Task: estimate the r2SCAN result for tetragonal PuPd<sub>8</sub> (I4/mmm).
Answer: shear modulus 44 GPa and Young's modulus 120 GPa

Task: estimate the r2SCAN result for monoclinic AgCdInSe<sub>3</sub> (Cm).
Answer: volume 28 Å³/atom

Task: estimate the r2SCAN+rVV10 result for tetragonal BeZnGe<sub>2</sub>As<sub>4</sub> (I-42m).
Answer: shear modulus 51 GPa and Young's modulus 125 GPa

Task: estimate the r2SCAN+rVV10 result for rhombohedral YIn<sub>2</sub>Se<sub>4</sub> (R-3m).
Answer: bulk modulus 32 GPa